Simulation summary

[PBE] ordered Cd0.5Zn0.5O [Cm], +1.5% biaxial strain parallel to (001), zero out-of-plane strain: average in-plane normal stress (+ tensile, − compressive) = 3.125 GPa
[rev-vdW-DF2] BP [P-6m2], +2% biaxial strain in the (0001) plane: average in-plane normal stress (+ tensile, − compressive) = 9.283 GPa
[PBEsol] ordered Ge1.5Si1.5N4 [P-6], (0001) biaxial strain, ε = -0.75%: average in-plane normal stress (+ tensile, − compressive) = -3.532 GPa
[PBEsol] ordered Ba0.5Sr0.5ZrO3 [Imm2], (010) biaxial strain, ε = -3%: average in-plane normal stress (+ tensile, − compressive) = -11.95 GPa